Calculated properties

Task: estimate the r2SCAN-D4//PBE0-D3(BJ) result for the gas-phase reaction GeCl3(OMe) → GeCl2(OMe) + Cl.
Answer: bond-breaking enthalpy at 298 K 368.5 kJ/mol

Task: estimate the ωB97M(2)//PBE0-D3(BJ) result for the gas-phase reaction InH3(PMe3) → InH3 + PMe3 (remark: this method missed its lab check).
Answer: bond-breaking enthalpy at 298 K 85.0 kJ/mol

Q: What does PBE0-D3(BJ) give for the gas-phase reaction GeCl(OH)3 → GeCl(OH)2 + OH (remark: not checked against measurements)?
A: The bond-breaking enthalpy at 298 K is 408.5 kJ/mol and the ΔS(298 K, 1 bar) for the reaction is 155 J/(mol K).

Q: What does ωB97M-V//PBE0-D3(BJ) give for the gas-phase reaction SnH2 → SnH + H (remark: spin-orbit coupling is treated only roughly)?
A: The bond-breaking enthalpy at 298 K is 252.6 kJ/mol, the Gibbs free energy of reaction at 298 K and 1 bar is 223 kJ/mol, the Gibbs free energy of reaction at 500 K and 1 bar is 203 kJ/mol and the Gibbs free energy of reaction at 700 K and 1 bar is 182 kJ/mol.